DFT results

KNiVS4 (P42/mnm), (001) surface, no spin; r²SCAN+rVV10 (remark: may be polar); specific surface energy 0.53 J m⁻²
tetragonal MgFe2Ir4Be(211) slab (I4_1/amd, #141); r²SCAN; workfunction 4.49 eV
tetragonal SrPrAlO4 (I4mm, #107); r²SCAN; mass per unit volume 6.07 g/cm3
monoclinic Na2TlInS4 (P2/m, #10); r²SCAN; bulk modulus B 49 GPa
tetragonal Fe4Ni3Pt2 (I4/mmm, #139); r²SCAN; heat of formation -0.13 eV/atom
triclinic ordered Na0.5Li0.5CaMnV2P3O12 (P1, #1); r²SCAN+U; computed energy band gap 2.34 eV
trigonal RbHf6Ti9C12O6 (P-31m, #162); r²SCAN; atomic volume 12.9 A^3/atom
Sr3HfO5 (P4/mbm); r²SCAN+rVV10; magnetic moment 0.00 μB per atom
orthorhombic Rh3In5SiTe(331) slab (Fmm2, #42); GGA-PBEsol; specific surface energy 1.12 J m⁻²
Ba2MgS3 (Pnma); HSEsol; computed lowest direct bandgap 3.08 eV; computed band gap including spin-orbit coupling 3.05 eV; mass per unit volume 4.09 g/cm3; E_compound − E_competing phases 3 meV per atom
Fe2TaSi (Fm-3m), neutral Fe vacancy, Fe-rich; r²SCAN; formation energy 0.36 eV
orthorhombic ScGe2(111) slab (Cmcm, #63), slab: large; r²SCAN; r2SCAN-calculated oxygen adsorption energy ΔE_O -1.01 eV
trigonal Sr3ZrGe2O9 (P-3m1, #164); r²SCAN; atomic volume 12.0 A^3/atom
Ti2CoNiSb2 (P-4m2), interstitial H; r²SCAN (remark: in a cell of 12 atoms); binding energy (BE) of one additional H atom -0.72 eV; V(host + one H atom) − V(host) 2.4 Å3
monoclinic NbO(PO4) (P21/c); r²SCAN; mass per unit volume 3.39 g/cm3; E_compound − E_competing phases -39 meV per atom; E_coh 6.13 eV/atom
orthorhombic Li13Zn11N12 (Pmm2, #25); r²SCAN; mass per unit volume 4.73 g/cm3; E_compound − E_competing phases 15 meV per atom; E_coh 3.00 eV/atom; DOS(E_F) 0.17 per eV per atom
rhombohedral Mg15OsBr6Cl26 (R-3m, #166); r²SCAN+rVV10; magnetic moment 0.00 μB per atom
triclinic Na2AgAl13Te20(01-1) slab (P1, #1); r²SCAN (remark: may be polar); specific surface energy 0.21 J m⁻²
tetragonal MgNi4As2 (P4_2/mnm, #136); r²SCAN; heat of formation -0.32 eV/atom
trigonal NaGe10MoTe8Se4(11-20) slab (P3m1, #156); r²SCAN; specific surface energy 0.31 J m⁻²
tetragonal BaIn2Te4 (I422, #97); r²SCAN; shear modulus μ 14 GPa; Young modulus 34 GPa
monoclinic Hf2Bi (C2/m, #12); r²SCAN; magnetic moment 0.00 μB per atom
FePSe (P21/c); r²SCAN; heat of formation -0.26 eV/atom
monoclinic Ti24Ta2O53 (C2, #5), neutral missing O atom, oxygen-rich environment; r²SCAN+U; formation energy 0.66 eV